DD-PBE0 on HSE06 geometries run on 4H-SiC, O–Ti defect pair (O_i–Ti_Si), 4H polytype, charge -1, spin 1/2, on the quasi-cubic site of Si, about Cs symmetry, nucleus: Si with 4 C at 1.84 to 1.91 Å, 2.97 Å from the atom with the most spin, mean of 2 alike (remark: this charge is never the stable one; sensitive to the k-mesh; rough, as it's sensitive to the k-mesh; the isotropic part lacks core polarization) finished: ²⁹Si isotropic hyperfine coupling constant = -7.29 MHz, A_dip(²⁹Si) (A∥ = A_iso + 2A_dip) = -2.05 MHz
r²SCAN on HSE06 geometries run on diamond cubic Si (Fd-3m), Te on Si's site next to interstitial O, charge +1, spin 1/2, about Cs symmetry, nucleus: Si with 4 Si at 2.35 to 2.36 Å, 5.75 Å from the atom with the most spin, mean of 2 alike, the higher in isotropic coupling's size of 2 such (remark: probably depends on the cell's size; the isotropic part lacks core polarization) finished: ²⁹Si isotropic hyperfine coupling constant = -21.8 MHz, A_dip(²⁹Si) (A∥ = A_iso + 2A_dip) = -0.42 MHz
r²SCAN on HSE06 geometries run on ZrHfO4 (Pc, no. 7), Si–N defect pair (Si_Hf–N_O), polar orthorhombic phase, Hf and Zr in alternate (001) planes, charge 0, spin 1/2, on the O site with 2 Hf and 1 Zr at a mean 2.11 Å, about C1 symmetry, nucleus: Si with 4 O at 1.68 to 1.98 Å and 1 N at 1.83 Å, part of the defect, 1.83 Å from the atom with the most spin (remark: this charge is never the stable one; the isotropic part lacks core polarization) finished: ²⁹Si isotropic hyperfine coupling constant = 41.3 MHz, A_dip(²⁹Si) (A∥ = A_iso + 2A_dip) = 0.86 MHz
DD-PBE0 on HSE06 geometries run on zincblende SiGe, Ag substitutional on Si (Ag_Si), an ordered alloy, charge -2, spin 1/2, about C1 symmetry, nucleus: Si with 4 Ge at 2.40 Å, 6.04 Å from the atom with the most spin (remark: the isotropic part lacks core polarization) finished: ²⁹Si isotropic hyperfine coupling constant = -13.7 MHz, A_dip(²⁹Si) (A∥ = A_iso + 2A_dip) = -2.26 MHz
hybrid DFT (HSE06) run on β-Si3N4, Re substitutional on Si (Re_Si), charge 0, spin 1/2, about Cs symmetry, nucleus: Si with 4 N at 1.71 to 1.75 Å, 2.98 Å from the atom with the most spin, mean of 2 alike (remark: the isotropic part lacks core polarization) finished: ²⁹Si isotropic hyperfine coupling constant = -1.48 MHz, A_dip(²⁹Si) (A∥ = A_iso + 2A_dip) = -0.97 MHz